At the PW91 level, K2Al3Ga3 [R3m] (in the K2In3Ga3 lattice) shows a density of electronic states g(E) within roughly 0.2 eV on either side of the Fermi level of 0.310 states/eV per atom.

According to DFT (PBEsol), LiAuPbAl [F-43m] has a density of electronic states g(E) within roughly 0.2 eV on either side of the Fermi level of 0.420 states/eV per atom and an average Fermi velocity of 9.093 10⁵ m/s.

At the DFT-LDA level, TaSiC2 [Pmm2] shows a density of electronic states g(E) within roughly 0.2 eV on either side of the Fermi level of 0.359 states/eV per atom.

At the DFT (PBEsol) level, NbW2Mo [P2/m] ((001) in-plane biaxial strain of +1%) shows a density of electronic states g(E) within roughly 0.2 eV on either side of the Fermi level of 0.427 states/eV per atom, an average Fermi velocity of 7.627 10⁵ m/s, a strain energy per atom of 4.226 meV per atom and an average in-plane stress (σ_xx + σ_yy)/2 (tensile > 0) of 4.361 GPa.

According to DFT (PBEsol), VWGe2Si2 [P4/mmm] (ε_biax = +2% in the (001) plane, all other strains zero) has a density of electronic states g(E) within roughly 0.2 eV on either side of the Fermi level of 0.361 states/eV per atom, a strain energy per atom of 14.02 meV per atom and an average in-plane stress (σ_xx + σ_yy)/2 (tensile > 0) of 8.255 GPa.

At the DFT (PBEsol) level, ScTaH2 [Pmmm] shows a density of electronic states g(E) within roughly 0.2 eV on either side of the Fermi level of 0.380 states/eV per atom and an average Fermi velocity of 3.506 10⁵ m/s.

According to DFT (PBEsol), Ag2In2Sn [Cm] (remark: doubtful: the k-mesh, or the interpolation on it, may be too coarse) has a density of electronic states g(E) within roughly 0.2 eV on either side of the Fermi level of 0.370 states/eV per atom.

At the WC level, Cu3Au-type TiZn3 ([110] axis strained uniaxially by +2%) shows a density of electronic states g(E) within roughly 0.2 eV on either side of the Fermi level of 0.728 states/eV per atom and an average Fermi velocity of 3.605 10⁵ m/s.

At the DFT (r2SCAN) level, RuCuAl4 [P4/mmm] shows a density of electronic states g(E) within roughly 0.2 eV on either side of the Fermi level of 0.315 states/eV per atom.

At the revPBE level, Be3Sn [P-6m2] shows a density of electronic states g(E) within roughly 0.2 eV on either side of the Fermi level of 0.455 states/eV per atom and an average Fermi velocity of 7.244 10⁵ m/s.

At the SCAN level, B2 ZrRh shows a density of electronic states g(E) within roughly 0.2 eV on either side of the Fermi level of 0.847 states/eV per atom and an average Fermi velocity of 5.838 10⁵ m/s.

According to DFT (PBEsol), NiPdSi2 [Pmc2_1] has a density of electronic states g(E) within roughly 0.2 eV on either side of the Fermi level of 0.265 states/eV per atom.

At the DFT (PBE) level, TaNbN [P4/nmm] ([110] axis strained uniaxially by -1.6%) shows a density of electronic states g(E) within roughly 0.2 eV on either side of the Fermi level of 0.568 states/eV per atom.

At the optB88-vdW level, SnTi3C2Ge2 [P3m1] shows a density of electronic states g(E) within roughly 0.2 eV on either side of the Fermi level of 0.510 states/eV per atom.

According to DFT (PBE), CoPdPt [I4mm] has a density of electronic states g(E) within roughly 0.2 eV on either side of the Fermi level of 0.970 states/eV per atom, an average Fermi velocity of 3.835 10⁵ m/s, a spin polarization near the Fermi level of -63.57 % and a max. atomic spin moment m_s of 2.006 Bohr magnetons.

At the DFT (PBEsol) level, Cr3B4 [Immm] (ε_biax = +4.5% in the (100) plane, all other strains zero) shows a density of electronic states g(E) within roughly 0.2 eV on either side of the Fermi level of 0.725 states/eV per atom, a strain energy per atom of 69.70 meV per atom and an average in-plane stress (σ_xx + σ_yy)/2 (tensile > 0) of 29.68 GPa.

According to RPBE, MnFe3 [P4/mmm] ((110) in-plane biaxial strain of -1%) has a density of electronic states g(E) within roughly 0.2 eV on either side of the Fermi level of 1.087 states/eV per atom, an average Fermi velocity of 2.705 10⁵ m/s, a spin polarization near the Fermi level of 48.77 %, a max. atomic spin moment m_s of 2.191 Bohr magnetons, a strain energy per atom of 1.567 meV per atom and an average in-plane stress (σ_xx + σ_yy)/2 (tensile > 0) of -2.094 GPa.

According to SCAN, CsCl-type argentous fluoride (ε_biax = +2% in the (001) plane, all other strains zero) (remark: doubtful) has a density of electronic states g(E) within roughly 0.2 eV on either side of the Fermi level of 0.053 states/eV per atom.

According to DFT (PBEsol), MnCo6Pt [P4/mmm] (-1% uniaxial strain along [110]) (remark: doubtful) has a density of electronic states g(E) within roughly 0.2 eV on either side of the Fermi level of 1.128 states/eV per atom, a spin polarization near the Fermi level of -53.08 %, a max. atomic spin moment m_s of 2.470 Bohr magnetons, a strain energy per atom of 1.259 meV per atom and a uniaxial stress σ (positive in tension) of -3.849 GPa.

At the DFT (PBE) level, Co2PtNi [C2/m] (ε_biax = +3.6% in the (001) plane, all other strains zero) shows a density of electronic states g(E) within roughly 0.2 eV on either side of the Fermi level of 1.161 states/eV per atom, an average Fermi velocity of 2.906 10⁵ m/s, a spin polarization near the Fermi level of -68.94 % and a max. atomic spin moment m_s of 1.890 Bohr magnetons.

According to RPBE, Nb [Im-3m] has a density of electronic states g(E) within roughly 0.2 eV on either side of the Fermi level of 1.561 states/eV per atom and an average Fermi velocity of 5.418 10⁵ m/s.

According to PW91, a nanosheet of Ti2Te3S (in the Mo2Te3S lattice) has a density of electronic states g(E) within roughly 0.2 eV on either side of the Fermi level of 0.770 states/eV per atom.

According to DFT (PBEsol), a nanosheet of ZrMoSe4 (+2% in-plane uniaxial strain perpendicular to the shortest lattice vector, other dimensions fixed) has a density of electronic states g(E) within roughly 0.2 eV on either side of the Fermi level of 0.560 states/eV per atom, a strain energy per atom of 2.690 meV per atom and a σ_2D (uniaxial, tensile positive) of 1.350 N/m.

At the DFT (PBE) level, Ti2CSi [R-3m] ((10-10) in-plane biaxial strain of +1.5%) shows a density of electronic states g(E) within roughly 0.2 eV on either side of the Fermi level of 0.522 states/eV per atom, an average Fermi velocity of 3.746 10⁵ m/s, a strain energy per atom of 5.747 meV per atom and an average in-plane stress (σ_xx + σ_yy)/2 (tensile > 0) of 4.618 GPa.